Simulation summary

| Formula | Symmetry | Method | Result |
|---|---|---|---|
| C14H17N3 | P-1 | r2SCAN+rVV10 | conduction-band effective mass at 25° from [10−1] 4.9 m₀; conduction-band effective mass at 8° from [101] 5.4 m₀ |
| CsPO2S | P-1, triclinic | r2SCAN+rVV10 | electron effective mass at 19° from c* 0.42 m₀; effective mass of electrons (19° from the normal to the a–c plane) 0.46 m₀; effective electron mass at 7° to the a direction 0.69 m₀ |
| NiAlCrO4 | P41 | r2SCAN+U | in-plane (ab) electron effective mass 12 m₀; electron effective mass along c 8.4 m₀ |
| manganese gallium niobium oxide (MnGaNbO6) | P4_2nm, tetragonal | r2SCAN+U | in-plane (ab) electron effective mass 0.84 m₀; electron effective mass along c 1.7 m₀ |